Simulation summary

We ran HSE06 on HfVCo₄ intermetallic (space group #216) and found that its N(E) within ~0.4 eV of EF is 0.419 states/eV per atom, its spin polarization near EF is -21.81 % and its maximum local spin moment is 1.685 μ_B.

We ran r2SCAN+D3(BJ)-ATM on Cl substituting for S in AgCu2GaS4 (space group I-42m) (1 in 16) and found that its N(E) within ~0.4 eV of EF is 0.589 states/eV per atom.

When a neutral N vacancy (next to 3 Ti and 3 V) in Hf2Ti2VN5 (space group R-3m) (40-atom cell) is calculated with PBEsol, the N(E) within ~0.4 eV of EF is 0.435 states/eV per atom.

When N substituting for Se (site 3 of 5) in NbW3Se5Te3 (space group P3m1) (1 in 15) is calculated with r2SCAN, the N(E) within ~0.4 eV of EF is 0.319 states/eV per atom.

When a N atom occupying an O lattice site in zirconium oxide (Zr₂O) (space group #164) (1 out of 9) is calculated with LDA, the N(E) within ~0.4 eV of EF is 0.453 states/eV per atom.

We ran HSE06 on a N atom occupying an O lattice site (next to 1 Cu) in barium copper oxide (Ba₂CuO₃) (space group #71) (6.67% N doping) and found that its N(E) within ~0.4 eV of EF is 0.068 states/eV per atom.

We ran WC on TiPtCu4 (space group F-43m) and found that its N(E) within ~0.4 eV of EF is 0.506 states/eV per atom.

When a neutral vacancy on the Ga sublattice (3-fold site) in YGa₆ intermetallic (space group #125) (28 atoms per supercell) is calculated with HSE06, the N(E) within ~0.4 eV of EF is 0.226 states/eV per atom.